WCo8 (I4/mmm) | r2SCAN meta-GGA | shear sound speed (polycrystalline) 2.919 km/s | Debye temperature (elastic) 431.2 K